Simulation summary

Cd1 Mg1 O4 Zn2 (P3m1, No. 156) was studied in r2SCAN+rVV10 (remark: doubtful: it includes the strain energy of another functional's geometry), where its formation energy per atom equals -1.85 eV atom⁻¹.